Calculated properties

HfPd2In (P4/mmm), +1.5% uniaxial strain along [100], other dimensions held
functional: DFT (r2SCAN)
mean NN distance: 2.844 Å
shortest In–X distance (X in the first shell): 2.963 Å
longest In–neighbour distance in the first coordination sphere: 3.417 Å

CaPt2AlGa (P4/nmm), on the lattice of CaPt2AlSi
functional: DFT (PBEsol)
mean NN distance: 2.591 Å
mean Ga-site bond distance (CN = 5): 2.479 Å